Compound & Case & Functional & Remark & Log10 of the uptake rate on Mo(110) over that on SiO2 (150 °C) & Log10 of the uptake rate on Mo(110) over that on SiO2 (250 °C) & Log10 of the uptake rate on Mo(110) over that on SiO2 (350 °C) \\
\hline
bare Mo(110) versus amorphous SiO2 with 4.1 OH per nm² & initial uptake of tetraisopropoxohafnium with no inhibitor, precursor at 10 Pa & transition-state theory on optB88-vdW//r2SCAN+rVV10 (no better than guessing on published processes) & r2SCAN+rVV10 missed its lab check on sticking probabilities; first steps on ideal surfaces, not a film's selectivity; one patch of a glass that a learned potential made; the slab has a lower form; this approach missed its lab check on selectivity; uptake on Mo(110) may be too high & 0.0 & 0.0 & 0.0 \\